Simulation summary

HSE06 on r²SCAN geometries run on a-InGaZnO4 (cooling rate 3 K/ps), O atom (bonded to 1 In, 1 Ga and 2 Zn at 1.98 to 2.22 Å), sample 7, generated by quenching, no defect introduced (remark: such values missed their lab check; a learned potential made the glass) finished: quadrupole coupling C_Q of ¹⁷O = 2.43 MHz